Computed values

| compound | system | theory | remark | vertical CTL (+1 → +2) referenced to the VBM of a-HfO₂ [eV] | lattice relaxation energy following the vertical +1 → +2 transition [eV] | mass-weighted displacement ΔQ between charge states +2 and +1 [amu^½ Å] |
|---|---|---|---|---|---|---|
| an O vacancy near the interface of amorphous HfO2 on amorphous SiO2 | 0.3 Å into the amorphous HfO2 from interface 1, at a site bonded to 1 Hf + 1 Si | DFT-HSE06 | one site in one model; a metastable level; a lower structure may be missing; this method missed its lab check; includes rebonding | -0.02 | 4.02 | 12.9 |